monoclinic hafnia (P2$_1$/c), vacancy–Si complex (V$_\text{O}$–Si$_\text{Hf}$), charge +2, at a 3-fold site of O and a 4-fold site of O, C1 symmetry, local vibrational mode: the 2nd highest of 2 / r²SCAN (remark: its lab check passed, but had no case like this; may lie within the host's longitudinal optical band) / harmonic wavenumber: 842 cm-1 / harmonic vibrational frequency with silicon-30 substituted for the defect's silicon-28 atom: 834 cm-1
amorphous InGaZnO$_4$, O atom (neighbours Ga at 1.95 Å (which has 4 O), Zn at 2.11 Å (4 O), Zn at 2.17 Å (5 O), In at 2.20 Å (5 O); 2.24 Å from the defect) at an O vacancy (charge +2; the missing O was bonded to 1 In, 1 Ga and 2 Zn; nearest metals Zn at 1.9 Å, Ga at 2.4 Å, Zn at 2.5 Å, In at 2.6 Å and Ga at 3.4 Å), 1 eV broadening, energy scale calibrated to ZnO's measured peak / LAK with a full core hole on r2SCAN geometries (remark: not checked against measurements; a learned potential made the glass; includes a lasting rearrangement of the glass) / O K-edge XAS peak cross-section (1st of 2 peaks): 1.39 Mb / O K-edge XAS peak cross-section (peak 2 of 2): 0.39 Mb
gas-phase reaction PbEt4 → PbHEt3 + C2H4 / transition-state theory on ωB97M-V (remark: not checked against measurements) / log10[k∞(200 °C)/s⁻¹]: -20.3 / log10[k∞(300 °C)/s⁻¹]: -14.5 / log10[k∞(400 °C)/s⁻¹]: -10.4
gas-phase dissociative electron attachment e⁻ + SnMeEt → SnMe⁻ + C2H5 / r2SCAN-D4//ωB97X-D3(BJ) (remark: not checked against measurements) / thermodynamic energy threshold E$_{thr}$ at 0 K: 0.90 eV